DFT results

InGaZnO4 in a low-density amorphous state at 5.24 g/cm³, 13 non-hydroxyl O atoms (those within 4 Å of the defect) at interstitial H (charge -1; as a hydroxyl; nearest metals In at 2.6 Å, In at 2.6 Å, Ga at 2.7 Å, Ga at 2.8 Å and In at 2.8 Å)
functional: DFT (r2SCAN)
remark: not checked against measurements; a learned potential made the glass; metals trap two of the electrons, and in HSE06 such forms are almost never as stable as charge +1; without the cell's charged background, about 0.2 eV higher per unit of positive charge
initial-state ⟨EB(defect) − EB(no defect)⟩ for the O 1s level of the same atoms: -0.19 eV